Simulation summary

compound & theory & shortest interatomic distance to Ru at the equilibrium adsorption site (lowest in energy) [Å] & height above the topmost atom of the clean surface at the most stable adsorption site [Å] & Bader charge at the most stable site [e] & Hirshfeld spin moment (absolute value) of the adsorbed atom at its global-minimum adsorption site [Bohr magnetons] & hcp-hollow energy minus fcc-hollow energy [eV] \\
\hline
one Ir adatom on strained Ru(0001) (ε$_{xx}$ = ε$_{yy}$ = +1.5%) & r2SCAN+rVV10 & 2.40 & 1.69 & -0.36 & 0.00 & -0.336 \\